SevenNet-0 (machine-learned potential) predicts that Ag5Al4 intermetallic (P-1, #2) (under uniaxial strain of +0.75% in the [001] direction) has an average volume per atom of 17.0 Å3/atom.

DD-RSH-CAM predicts that Rb4NaLiB2P4 (Cm, #8) has an absorption edge at α = 10 μm⁻¹ of 3.528 eV, a reflectance at 589 nm of 14.61 %, an index of refraction n for 589 nm light of 2.237, an extinction coefficient κ (λ = 589 nm) of 0.000, an index of refraction n for 193 nm light of 1.861 and an extinction coefficient κ (λ = 193 nm) of 1.073.

DFT-PBEsol predicts that Ba2BiSbO6 (R-3) (+1% biaxial strain in the (0001) plane, other dimensions held) has a median of the optical transition energies of 6.463 eV, a total energy per atom referenced to zero strain of 2.560 meV/atom and an average of the two in-plane principal stresses (tension taken as positive) of 2.937 GPa.

DFT (LDA) gives In5Ga2SbN8 (P3m1, #156) (remark: doubtful: it includes the strain energy of another functional's geometry) a formation energy per atom of -0.31 eV atom⁻¹.

HSE06+D3(BJ) predicts that TaMo3Se6Te2 (Cm, #8) (under uniaxial strain of +1% in the [100] direction) has a computed band gap E_g of 0.00 eV.

DFT-PBEsol gives Yb2AgAuIn4 intermetallic (Amm2, #38) (under uniaxial strain of -3% in the [010] direction) (remark: doubtful: the average over energy may be far from the value at the Fermi level itself, and can even change the other way) a density of states within about 0.2 eV of the Fermi energy of 1.990 states/eV per atom.

DFT-r2SCAN predicts that strontium titanium vanadium oxide (SrTiV2O8) (P-3m1, #164) (initial space group P-3) has a computed E_g (direct) of 2.655 eV.

SCAN gives HfFeAl5 intermetallic (P4/mmm, #123) a density of states within about 0.2 eV of the Fermi energy of 0.379 states/eV per atom.

PBEsol+DMFT gives ZrCo2Al (Pm-3m) a computed band gap E_g of 0.00 eV.

DFT-r2SCAN predicts that Ti2ZrPd4Ge2Si2 (Immm, #71) has a density of states within about 0.4 eV of the Fermi energy of 0.506 states/eV per atom.

DFT-r2SCAN gives V6NiBi2 (P-62m) (on the lattice of Ti6NiBi2) (remark: doubtful) an isotropic aggregate V_S of 1.900 km s⁻¹ and an elastic-constant Debye temperature T_D of 239.7 K.

DFT-PBEsol predicts that tantalum iridium nickel silicide (Ta3IrNi3Si5) (R3m, #160) has a density of states within about 0.4 eV of the Fermi energy of 0.439 states/eV per atom.

DFT-PBEsol gives sodium scandium bismuth oxide (NaSc2BiO6) (R3, #146) an elastic constant C33 of 180.4 GPa, an elastic constant C44 of 55.74 GPa, a Voigt-Reuss-Hill Poisson ratio ν_VRH of 0.298, a polycrystalline longitudinal elastic wave velocity v_l of 6.036 km s⁻¹, an isotropic aggregate V_S of 3.236 km s⁻¹ and an elastic-constant Debye temperature T_D of 460.6 K.

r2SCAN+D3(BJ) predicts that Sb2STe2 (Imm2, #44) (lattice parameters set to Ga2STe2 values) has a density of states within about 0.2 eV of the Fermi energy of 0.418 states/eV per atom.

DFT-r2SCAN predicts that Y2Re2CSi2 (C2/m, #12) (at 3 GPa) has an a-axis length of 10.85 Å, a lattice parameter b of 3.972 Å, a unit-cell parameter c of 6.882 Å, a ρ_calc of 8.735 g cm⁻³, an avg. NN distance r_NN of 2.271 Å and a minimum first-shell distance around Si of 2.434 Å.

HSEsol predicts that lanthanum nickel antimonide (La2NiSb) (Pnma, #62) (+2% uniaxial deformation along [001], cell otherwise fixed) has a computed band gap E_g of 0.00 eV.

DFT-r2SCAN gives Ru21B6Sn2 (Fm-3m, #225) a formation energy per atom of -0.07 eV atom⁻¹.

rev-vdW-DF2 gives Sn4Mg4Te3Se5 (Cmm2, #35) an electron effective mass of 0.30 m_e.

PBEsol+D3(BJ) predicts that dibarium trisilicate (Ba2Si3O8) (P2_1, #4) (+1.5% (001) biaxial strain) has a total energy per atom referenced to zero strain of 2.287 meV/atom and an average of the two in-plane principal stresses (tension taken as positive) of 1.629 GPa.

SevenNet-0 (machine-learned potential) gives Ti5Co4Cu intermetallic (P4/mmm, #123) a minimum optical phonon frequency ω_min at the Γ point (imaginary modes negative) of 53.04 cm-1.

DFT-HSE06 gives Ir5Al intermetallic (P4/mmm, #123) (remark: doubtful: the cell is unstable against strain in DFT) an elastic constant C11 of 256.1 GPa, an elastic constant C12 of 359.2 GPa, an elastic constant C13 of 255.9 GPa, an elastic constant C33 of 532.2 GPa and an elastic constant C44 of 140.2 GPa.

GAM gives Ru6CoCu (Pm-3) (remark: doubtful) a net magnetization of 0.54 μB/atom.

DFT-PBEsol gives strontium platinum phosphide (Sr4Pt3P) (Pmm2, #25) a minimum optical phonon frequency ω_min at the Γ point (imaginary modes negative) of 37.24 cm-1.

LAK gives yttrium scandium nitride (YScN2) (C2/m, #12) (-4.5% uniaxial deformation along [010], cell otherwise fixed) a computed band gap E_g of 0.45 eV.